Calculated properties

Within r2SCAN, Br at a vacancy trap on the N sublattice of AlN2Ti (I4_1/amd) (Br, neighbours: 3×Al, 3×Ti, 10×N) is found to have a closest Br-Al contact of 2.28 angstrom, a closest Br-Ti contact of 2.35 angstrom, a closest Br-N contact of 2.82 angstrom and a Br–vacancy distance (vacancy on the nearest ideal N site) of 0.02 angstrom.